Within PBEsol ΔSCF on HSE06 geometries, a Si atom (bonded to 4 C at 1.79 to 1.92 Å; 1.8 Å from the defect's centre; 1.4 Å into the 4H-SiC from the interface at the C face (000-1) of 4H-SiC) at a C dangling bond (backed by three Si) (charge -1; 0.8 Å into the 4H-SiC from the interface at the C face (000-1) of 4H-SiC) in a stack of SiO2 on 4H-SiC(0001) and (000-1) (remark: atoms' shifts narrowly missed their lab check; one small model of the interface; the frozen core made Si's shifts 12% too large in test molecules) is found to have a core-level Si 2p binding-energy shift (relative to the same atom without the defect) of -0.92 eV, an initial-state part of the Si 2p shift (relative to the same atom without the defect) of -0.88 eV and a final-state (screening) part of the Si 2p shift (relative to the same atom without the defect) of -0.04 eV.
Within RPBE, a 4-atom Co cluster on Ir(111) (unreacted with the surface) (remark: the same calculation in r2SCAN+rVV10 missed its lab check) is found to have an energy of the heaped or upright form less the flat-lying form of 0.62 eV.